According to r2SCAN, an O vacancy with added 2 H near the interface of SiO2 on the polar faces of 4H-SiC (in a-SiO2 5.0 Å from interface 1, the Si-face 4H-SiC(0001)/a-SiO2 interface) (remark: one site in one model; not checked against measurements) has an energy required to remove 2 H as free atoms, with the charge staying at 0 of 6.14 eV, a binding energy (positive if bound) relative to 2 free H atoms (Fermi level at the VBM of 4H-SiC) of 6.14 eV, a binding energy (positive if bound) relative to 2 free H atoms (Fermi level at mid-gap of 4H-SiC) of 6.14 eV and a binding energy (positive if bound) relative to 2 free H atoms (Fermi level at the CBM of 4H-SiC) of 6.14 eV.
At the HSE06 level, an ordinary As-As bond with 2 additional hydrogen atoms close to the interface between an Al2O3 overlayer and As-terminated GaAs(001) (d = 1.0 Å into GaAs, interface 1: upper As-term. GaAs(001)/Al2O3) (remark: one site in one model; not checked against measurements) shows an energy required to remove 2 H as free atoms, with the charge staying at 0 of 4.37 eV, a binding energy relative to 2 atomic H (positive if bound), E_F = 0 at the GaAs VBM of 4.37 eV, a binding energy relative to 2 atomic H (positive if bound), Fermi level at the center of the GaAs bandgap of 4.37 eV and a dissociation energy into 2 free H atoms, Fermi level at the CBM of GaAs of 4.37 eV.
According to HISS, a complex of one arsenic vacancy and 2 hydrogen atoms near the interface of Al2O3 on the cation-terminated In0.5Ga0.5As(001) surface (2.0 Å into the In0.5Ga0.5As from interface 1, its upper cation-terminated (001) face against Al2O3) (remark: one site in one model; the passivant doesn't stay bonded at the defect; includes a wider rearrangement of the stack; its depth differs with its charge; not checked against measurements) has an energy required to remove 2 H as free atoms, with the charge staying at +3 of 5.60 eV and an energy required to remove 2 H as free atoms, with the charge staying at +2 of 5.49 eV.
According to HISS, a Se vacancy with added 2 H near the interface of amorphous Al2O3 on monolayer WSe2 (1.6 Å from interface 1 in monolayer WSe2) (remark: one site in one model; includes a wider rearrangement of the stack; not checked against measurements) has an energy required to remove 2 H as free atoms, with the charge staying at 0 of 5.19 eV, an energy required to remove 2 H as free atoms, with the charge staying at -1 of 5.26 eV, an energy required to remove 2 H as free atoms, with the charge staying at -2 of 5.70 eV, a binding energy (positive if bound) relative to 2 free H atoms (Fermi level at the VBM of monolayer WSe2) of 6.79 eV, a binding energy (positive if bound) relative to 2 free H atoms (Fermi level at mid-gap of monolayer WSe2) of 5.62 eV and a binding energy (positive if bound) relative to 2 free H atoms (Fermi level at the CBM of monolayer WSe2) of 5.59 eV.
At the HSE06 level, V_O with 2 added H near the a-La2O3/a-HfO2 interface (at a depth of 0.5 Å in amorphous HfO2 from interface 1) (remark: one site in one model; a lower structure may be missing; the passivant doesn't stay bonded at the defect; includes a wider rearrangement of the stack; its depth differs with its charge; not checked against measurements) shows a binding energy against dissociation into 2 free H atoms (positive = bound), at E_F = E_V of amorphous La2O3 of 10.17 eV.